PBEsol+DMFT run on Mn₃Sb₂ (R3̄m), (101̄1) surface plane, 9.0 Å thick film finished: highest long-lived on-site d-electron moment in the paramagnetic (PM) phase = 3.227 μ_B, largest unscreened (instantaneous) d-shell local moment = 3.446 μ_B